a substitutional nickel impurity at the Σ5 (310)[001] symmetric tilt grain boundary in face-centered cubic copper (Ni at one atom per 0.20 nm² of GB, loading along the GB normal at 0 K, no Poisson relaxation, 40-site bicrystal cell, narrowest dimension 3.6 Å, GB separation 12 Å, strain from clean bicrystal length L0, σ > 0 in tension) was studied in GGA-PBEsol (remark: the boundary hardly binds this guest, so it's unlikely to reach this coverage), where its normal component of stress at 0% extension equals 1.5 GPa, its normal component of stress at 3% extension equals 7.0 GPa, its normal component of stress at 6% extension equals 11.1 GPa, its normal component of stress at 9% extension equals 14.1 GPa, its normal component of stress at 12% extension equals 16.5 GPa and its normal component of stress at 15% extension equals 18.4 GPa.